Computed values

Formula	Space group	Functional	Remark	Result
NaCu2O2	C2/m	r²SCAN+U	-	E(lowest collinear) − E(spin spiral) 1.4 meV per magnetic atom; spin-spiral period 16 Å; spin-spiral turn angle between the closest neighbors that turn, measured from collinear alignment 64 deg; turn angle per unit length of the magnetic spiral 219 ° per nm
Ta4VB2As	No. 140	DFT-r2SCAN	-	formation enthalpy -0.76 eV atom⁻¹
MgMn2B4	No. 71	DFT-r2SCAN	-	maximum magnetic moment on an individual atom 2.59 μB; magnetization 0.00 T; abs((N_↑ − N_↓)/(N_↑ + N_↓)) at E_F 0.00 %; energy change from FM to the most stable non-FM ordering -18.6 meV per magnetic atom
Ni18AlO38	No. 147	DFT-r2SCAN	-	formation enthalpy -0.95 eV atom⁻¹
CaLaNiN2	I4mm	DFT-PBEsol	-	bulk modulus K 102 GPa
Mg3Rh2H12	No. 201	the RPA on a reaction (on r²SCAN's orbitals, with some energies from r²SCAN)	from its rivals	average energy to remove all H2 in the random phase approximation 0.36 eV per molecule
YRh2Pt4AuAl4	I4/mmm	DFT-r2SCAN	-	net magnetic moment μ 0.00 μB/atom
Zn3Fe2SiS8	Pc	DFT-r2SCAN	-	maximum magnetic moment on an individual atom 3.41 μB; magnetization 0.00 T; energy change from FM to the most stable non-FM ordering -488 meV per magnetic atom